DFT results

Compound  Space group  System  Theory  Remark  Result
Zn2VFe3O8  R-3m  F_{O} defect (next to 3 Fe and 1 Zn), 1 in every 16 substituted  DFT-PBEsol  doubtful  lattice constant a 5.930 Å; lattice constant c 14.49 Å; mean distance from the doped site to its 4 nearest neighbours 2.122 Å; change in volume per atom 0.582 %
NiAl5  P4/mmm  (110) surface plane, 5.9 Å thick layer  DFT (LDA)  doubtful  density of states within about 0.2 eV of the Fermi level 0.480 states/eV per atom
CuAl2Se4  I-42m  (101) surface plane, 9.5 Å thick layer  SOGGA  -  surface energy 0.6 J/m²
PdIn2  I4/mcm  V_{In}⁰ defect, 24-atom supercell  DFT-r2SCAN  -  mean outward shift of the defect site's first shell of neighbours -0.026 Å; largest shift of a host atom 0.249 Å
NaCuZr2F11  P-1  Na_{Zr}⁰ defect, 30-atom supercell  r²SCAN+rVV10  -  net spin moment of the cell 3 μB; largest spin moment on one atom 1.242 μB
Y3NiAl3Ge2  P-62m  (10-10) surface plane, 17.9 Å thick layer  r²SCAN+rVV10  -  surface energy 1.3 J/m²
BiSbAs2  Pm  Ge_{As} defect (next to 2 Bi and 4 Sb), 1 in every 16 substituted  DFT-HSE06  -  density of states within about 0.4 eV of the Fermi level 0.134 states/eV per atom
YIrPtSi2  P4/nmm  Pt_{Ir}⁰ defect, 40-atom supercell  DFT-r2SCAN  -  density of states within about 0.4 eV of the Fermi level 0.306 states/eV per atom
SrAgCu  I-4m2  (100) surface plane, 6.4 Å thick layer  DFT-HSE06  -  density of states within about 0.2 eV of the Fermi level 0.383 states/eV per atom
RbKS  Pnma  Ca_{Rb} defect, 1 in every 8 substituted  DFT-HSE06  -  theoretical widest gap near the Fermi level 2.302 eV; theoretical gap between filled and empty levels 0.215 eV; net spin moment of the cell 1 μB; largest spin moment on one atom 0.113 μB
CaLa2Ru  C2/m  (100) surface plane, 6.3 Å thick layer  r²SCAN+SOC  doubtful: it includes the strain energy of another functional's geometry  surface energy 0.4 J/m²
NaTlCdTe2  C2/m  Bi_{Cd} defect, 1 in every 6 substituted  MS2  -  theoretical widest gap near the Fermi level 0.595 eV; theoretical gap between filled and empty levels 0.000 eV
BaGaSbF  P4/nmm  (100) surface plane, 7.2 Å thick layer  DFT-HSE06  -  theoretical band gap 0.0 eV
Co2NiCu  R3m  -  SevenNet-0 (machine-learned potential)  -  elastic constant C44 33.37 GPa; Poisson's ratio (Hill average) 0.348; longitudinal speed of sound in a polycrystal 5.131 km/s; transverse speed of sound in a polycrystal 2.480 km/s; elastic Debye temperature 370.9 K
ScMo2AlIn3  Fmm2  -  MACE-MPA-0 (machine-learned potential)  -  shear modulus (Hill average) 48.07 GPa; Young's modulus (Hill average) 127.3 GPa; highest zone-centre vibration of the computed cell 232.8 cm⁻¹; energy of mixing from ScMo2Al4 and ScMo2In4 in the I4/mmm structure 11.20 meV/atom; Poisson's ratio (Hill average) 0.324; longitudinal speed of sound in a polycrystal 4.971 km/s
Hf4TiN5  I4/m  -  SevenNet-l3i5 (machine-learned potential)  without LO-TO splitting  highest zone-center phonon 481 cm⁻¹
Hf3IrAl3Si2  P-62m  (10-10) surface plane, 22.7 Å thick layer  PET-OMat-S (machine-learned potential)  -  surface energy 1.6 J/m²
Ga3Al2P2Sb3  Cm  Ga_{Al}⁰ defect (next to 3 P and 1 Sb), 30-atom supercell  DFT-HSE06  -  theoretical widest gap near the Fermi level 1.129 eV; theoretical gap between filled and empty levels 1.129 eV
Hf3SiC  Cmcm  (110) surface, 6.5 Å film  DFT-PBEsol  -  surface energy 2.7 J/m²
BaInTaO5  -  (110)-cut slab, about 11 Å thick, orientation given in the ordered crystal's axes, with lead in place of the outermost barium  DFT-HSE06  -  theoretical smallest direct gap 4.199 eV
CaPd2Au4  I4/mmm  -  OFR2  -  density of states within about 0.4 eV of the Fermi level 0.374 states/eV per atom
In4PAs3  R-3m  (11-20) surface, 9.9 Å film  DFT-r2SCAN  -  work function 4.7 eV
Li3CuCl4  R3m  -  DFT-HSE06  -  formation energy -1.6 eV per atom
NpIr2Si2  P4/nmm  Zn_{Si} defect (5-fold site), with 6.25% zinc  DFT-PBEsol  not the ground state  lattice constant a 4.092 Å; lattice constant c 9.805 Å; mean distance from the doped site to its 5 nearest neighbours 2.493 Å; change in volume per atom 0.434 %